DFT-PBEsol gives YCo2Ge2 in I4/mmm (-1.5% biaxial strain in the (001) plane) a min. optical phonon freq. at Γ (imag. as negative) of 148.5 cm-1.
DFT-r2SCAN predicts that Li2GaScO4 in P2/m has a min. optical phonon freq. at Γ (imag. as negative) of 124.5 cm-1, a mean clamped-ion dielectric constant of 3.717 and a directionally averaged long-wavelength refractive index of 1.928.
PET-MAD-S 1.6 (machine-learned potential) gives ordered Cd0.4Zn0.6O in Cm (ε_[100] = +2.4%, uniaxial) a min. optical phonon freq. at Γ (imag. as negative) of 60.83 cm-1.
DFT-PBEsol predicts that A15 trichromium silicide (-1.2% isotropic strain within the (001) plane) has a min. optical phonon freq. at Γ (imag. as negative) of 221.9 cm-1.
DFT-PBEsol predicts that In4NPSbAs in I-4 has a min. optical phonon freq. at Γ (imag. as negative) of 51.18 cm-1.
DFT-HSE06 predicts that Ba2FeSbO6 in Fm-3m (remark: not the ground state) has a min. optical phonon freq. at Γ (imag. as negative) of 126.5 cm-1.
DFT-r2SCAN predicts that Ti6HfAl in P-6m2 (+0.5% isotropic strain within the (0001) plane) has a min. optical phonon freq. at Γ (imag. as negative) of 87.40 cm-1.
rVV10 predicts that SnBr2 (tin(II) bromide) in C2/m (ε_[100] = -1.5%, uniaxial) has a min. optical phonon freq. at Γ (imag. as negative) of 24.03 cm-1.
r²SCAN+rVV10 predicts that PbHgS2 in Amm2 (in the unit cell of PbSnS2) has a min. optical phonon freq. at Γ (imag. as negative) of -73.06 cm-1.
DFT-PBEsol predicts that NbRuB in P-62m has a min. optical phonon freq. at Γ (imag. as negative) of 169.0 cm-1.
DFT-r2SCAN predicts that In4NAs3 in P3m1 (at 6 GPa) has a min. optical phonon freq. at Γ (imag. as negative) of 25.17 cm-1.
r²SCAN+rVV10 predicts that GeO in Imm2 (at 1 GPa) has a min. optical phonon freq. at Γ (imag. as negative) of 132.0 cm-1.